Task: estimate the HSE06 result for V_O near the a-La2O3/a-SiO2 interface (4.0 Å from interface 2 in a-La2O3, coordinated by 4 La) (remark: one site in one model; the glass itself may hold the carrier; not converged with the cell's size; this method missed its lab check).
Answer: unrelaxed trap level (-1 → -2, initial-state geometry) above the valence band top of amorphous La2O3 5.05 eV, relaxation energy after the vertical transition from charge -1 to -2 0.57 eV, unrelaxed trap level (-2 → -1, initial-state geometry) above the valence band top of amorphous La2O3 3.89 eV, relaxation energy after the vertical transition from charge -2 to -1 0.59 eV and total mass-weighted displacement, -1/-2 3.5 amu^½ Å